Task: estimate the MACE-MPA-0 (machine-learned potential) result for Hf2BO in R-3m, No. 166.
Answer: V/N 13.2 Å³ per atom